Simulation summary

PtCoSi (space group F$\bar{4}$3m)
functional: r2SCAN
bulk modulus: 221 GPa

CdHgS$_{2}$ (space group P$\bar{4}$m2), +2% strain along [110], no Poisson relaxation
functional: MACE-MPA-0 (machine-learned potential)
lowest optical phonon at the zone centre (negative if imaginary): 35.22 cm⁻¹

ScTaC$_{2}$ (space group R$\bar{3}$m)
functional: revPBE
density of states within about 0.2 eV of the Fermi level: 0.144 states/eV per atom

ZnSnN$_{2}$ (zinc tin nitride) (space group Pmc2$_{1}$)
functional: LAK
energy relative to the Pna21 order: 2.479 meV/atom